Computed values

With DFT-HSE06, we obtain for neutral helium at an interstitial site (Heᵢ) in Al₅Ti₄ (I4/mmm, #139) (27-site supercell, μ_Al at the Al-rich limit) (remark: doubtful: it includes the strain energy of another functional's geometry) a defect formation energy of 2.44 eV.

Calculations on sulfur at the fluorine position (S_F) (site 1 of 2) in TiIn₂F₆ (C2/m, #12) (1/18 substitution) with DFT-PBEsol yield a mean distance from the doped site to its nearest neighbour of 2.376 Å and a change in volume per atom of 0.031 %.